formula  symmetry  system  method  remark  result
4H-SiC  P63mc  Ge on Si's site next to a vacancy of C, on the hexagonal site of Si and the quasi-cubic site of C, net spin 1 μB at charge -1 and 0 μB at charge -2  HSE06  such energies were too low in their lab check  optical ionization energy (vertical) for electron detrapping from charge -2 1.00 eV; E_em^vert (h⁺ capture, initial q = -2) 2.14 eV
periclase (magnesia)  -  Hg incorporated on the Mg sublattice (Hg_Mg), net magnetization 1 μB (q = -1), 0 μB (q = -2)  HSE06  such energies were too low in their lab check  optical ionization energy (vertical) for electron detrapping from charge -2 1.82 eV; E_em^vert (h⁺ capture, initial q = -2) 4.72 eV
alpha-aluminum oxide  -  Si incorporated on the Al sublattice (Si_Al), net magnetization 0 μB (q = -1), 1 μB (q = -2)  HISS  it has rearranged away from the named sites; such values missed their lab check  optical ionization energy (vertical) for electron detrapping from charge -2 3.49 eV; E_em^vert (h⁺ capture, initial q = -2) 5.96 eV
monoclinic ZrO2  P21/c  Mg on Zr's site, net spin 1 μB at charge +1 and 0 μB at charge 0  HISS  the same atoms are lower as another defect; the host also self-traps holes; such values missed their lab check  vertical optical transition energy for hole ionization at q = +1 2.94 eV
HfO2 (hafnia)  Pca2_1  W incorporated on the Hf sublattice (W_Hf), net magnetization 1 μB (q = -3), 0 μB (q = -4)  HISS  such values missed their lab check  optical ionization energy (vertical) for electron detrapping from charge -4 2.01 eV; E_em^vert (h⁺ capture, initial q = -4) 4.96 eV